Simulation summary

Crystal, Symmetry, Theory, Remark, E − E_fcc [meV per atom]
W (wolfram), -, LDA, doubtful: it includes the strain energy of another functional's geometry, -510.9
Cu (copper), "Im-3m, #229", SevenNet-l3i5 (machine-learned potential), -, 26.60
Ag (metallic silver), "I4/mmm, #139", PBE+rVV10L, doubtful: it includes the strain energy of another functional's geometry, 30.90
Pd, Im-3m, GFN1-xTB (tight binding), -, 21.09
Mn (elemental manganese), "Im-3m, #229", MEAM (force field), -, 10.16
hcp Pt, P63/mmc, GGA-PBEsol, doubtful: it includes the strain energy of another functional's geometry, 67.86
Ni, Im-3m, EAM (force field), -, 112.0
bcc elemental ruthenium, -, GGA-PBE, doubtful: it includes the strain energy of another functional's geometry, 517.8